Calculated properties

Ba3SSe2 (Immm)
functional: DFT-r2SCAN
mean electronic relative permittivity: 4.635
long-wavelength refractive index (mean over directions): 2.153